According to r2SCAN on r2SCAN+rVV10 geometries, an O atom (bonded to C, and to 2 Hf of the surface) of intact adsorbed HCOOH on am-HfO2 with a surface F concentration of 6.7 at./nm² (coverage 0.84 per nm²) (remark: one small patch, and a learned potential made the glass; the surface is metastable, as it has a lower form; at best metastable, as a reacted form is lower; a bond of the surface opens) has a ground-state Bader charge of O of -1.27 e, a Bader charge on O in the core-hole state, including the charge of the hole of -0.73 e and a Bader electrons gained by the adsorbate upon core-hole creation (overestimates the charge transfer) of 0.18.